Within r²SCAN molecular dynamics, the recoil ejection of GeCl from the surface of Ge(100)-(2×1), with one Cl on each dimer atom (kick 25° from the outward normal at a random open azimuth to the group GeCl as a whole, which has 3 Ge-Ge bonds to the surface and whose Ge lies 2.03 Å below the highest atom, 1.28 nm² cell at 0 K, one trajectory after a recoil of 6.356 eV) is found to have a gain in potential energy (at 198.44 fs) of 4.50 eV, a gain in potential energy (at 242.41 fs) of 4.31 eV, a gain in potential energy (at 304.89 fs) of 4.40 eV and a gain in potential energy (at 354.01 fs) of 4.52 eV. Fe on Ti's site in RuTi (Pm-3m) was studied in r²SCAN (remark: not checked against measurements), where its solution energy (against bulk Fe and bulk Ti) equals 1.74 eV. Within HSE06, an N atom (bonded to 3 Si at 1.68 to 1.77 Å; bonded to the added Si; 6.5 Å into the amorphous Si3N4 from the other interface) at interstitial Si (charge 0; 6.6 Å into the amorphous Si3N4 from the interface) in a stack of SiO2 with an underlying Si3N4 layer (remark: one small model of the interface; includes a wider rearrangement of the stack; a bond of the stack has broken) is found to have an intrinsic-atomic-orbital (IAO) charge of N (ground state) of -1.12 e. Within r²SCAN on HSE06 geometries, a F interstitial adjacent to Li at the Zn position in IGZO (InGaZnO4) (No. 10) (Ga and Zn ordered in rows, charge -1, spin 1/2, about C1 symmetry, nucleus: In with 6 O at 2.14 to 2.23 Å, 5.04 Å from the atom with the most spin) is found to have a net spin on the atom (in its Voronoi cell) of 0.000 electrons. Be migration by the vacancy mechanism in Ta2N (P-31m) (on Ta's site, paired with a vacancy of Ta) was studied in PBEsol on r²SCAN geometries (remark: not checked against measurements; activation energies built on it missed their lab check), where its migration barrier (within the (001) plane) equals 3.21 eV, its upper bound on the migration barrier (in all three dimensions) equals 3.41 eV and its top of the highest hop in which the guest moves (above the lowest guest-vacancy pair) equals 3.21 eV. Within LAK on r²SCAN geometries, an In atom (bonded to 6 O; 2.80 Å from the defect) at an O vacancy with one H 2.5 Å away (charge -1; as H on metal; the missing O was bonded to 4 In; the metals nearest to the vacant site are In at 1.6 Å, In at 1.9 Å, In at 2.4 Å, In at 2.6 Å and Zn at 3.6 Å) in non-crystalline In-Zn oxide of metal composition In:Zn = 2:1 (remark: such values missed their lab check, which had only other elements; a learned potential made the glass; it may ionize in a larger cell; metals trap two of the electrons, and in HSE06 such forms are almost never as stable as charge +1) is found to have a quadrupole coupling C_Q of ¹¹⁵In of -163 MHz. Vanadium (V, which isn't a vacancy) on B's site in BN (F-43m) (charge 0, spin 1, about Td symmetry, nucleus: B with 4 N at 1.56 Å, 3.61 Å from the atom with the most spin, mean of 6 alike) was studied in HSE06 (remark: in a test radical the isotropic part was over 25% off the all-electron value), where its principal ¹¹B hyperfine value (smallest in size) equals -0.45 MHz, its principal ¹¹B hyperfine value (middle in size) equals -0.46 MHz, its principal ¹¹B hyperfine value (largest in size) equals 1.26 MHz and its core-polarization part of the isotropic ¹¹B hyperfine coupling equals 0.01 MHz. A Fe interstitial in ordered Ga0.75Al0.25P (No. 215) (ordered phase of the alloy) was studied in HSE06 (remark: a lower state may be missing; this method missed its lab check on levels), where its zero phonon line (electron capture at charge +2) equals 1.75 eV, its relaxation energy (electron capture at charge +2) equals 0.15 eV, its mean phonon energy (electron capture at charge +2) equals 34 meV, its lower bound on the Huang Rhys factor (electron capture at charge +2) equals 4.3, its classical barrier to nonradiative capture (electron capture at charge +2) equals 4.40 eV and its emission peak if radiative (electron capture at charge +2) equals 1.61 eV. Within rev-vdW-DF2, CH3CCH adsorbed on Al/Ru-terminated RuAl(110) is found to have a zero-point energy change on adsorption of 0.06 eV, a net Bader charge on the adsorbate of -1.20 e, a work function change on adsorption (one adsorbate per 1.01 nm²) of -0.44 eV and a highest harmonic wavenumber of the adsorbate of 2991 cm-1. the reaction CH3C* → CH2C* + H* on Al-terminated Ni2Al3(10-11) was studied in harmonic transition-state theory on RPBE//rev-vdW-DF2, where its log10 of the forward rate constant in s⁻¹ (200 °C) equals -0.7, its log10 of the forward rate constant in s⁻¹ (300 °C) equals 1.6, its log10 of the forward rate constant in s⁻¹ (400 °C) equals 3.3 and its log10 of the backward rate constant in s⁻¹ (300 °C, per site at unit coverages) equals 4.4. an H interstitial in amorphous In-Ga-Sn-Zn-O with atomic ratio In:Ga:Sn:Zn = 2:1:1:2 was studied in HSE06 (remark: a learned potential made the glass; not checked against measurements; the RPA puts such levels lower in energy; some of its traps are shallow in r2SCAN, and may ionise in a larger cell), where its standard deviation over samples of the transition level (+1/-1, between each charge's most stable site) equals 0.22 eV. An O atom (bonded to 2 Ga and 1 Zn; 3.87 Å from the defect) at interstitial H (charge +1; as a hydroxyl; nearest metals Zn at 2.4 Å, Ga at 2.4 Å, Ga at 2.5 Å, Zn at 2.6 Å and Ga at 2.7 Å) in non-crystalline Ga-Zn oxide of metal composition Ga:Zn = 2:1 was studied in LAK on r²SCAN geometries (remark: such values missed their lab check; a learned potential made the glass), where its quadrupole coupling C_Q of ¹⁷O equals 4.36 MHz.